## trigonal S4SeTeZn6 in P3m1, no. 156, aluminum at the zinc position (site 5 of 6), dopant: Al, 16.7%
PBE results
remark: doubtful
net μ_spin per cell: 0.218 Bohr magnetons
highest spin magnetic moment among all atomic sites: 0.038 Bohr magnetons

## alpha-tin selenide in Pnma, no. 62, aluminum at the tin position, dopant: Al, 12.5%
rev-vdW-DF2 results
lattice constant a: 11.58 Å
unit-cell edge length b: 4.169 Å
unit cell dimension c: 4.433 Å
mean distance between the dopant and its 3 nearest neighbours: 2.492 Å
atomic volume change ΔΩ/Ω_0: -2.195 %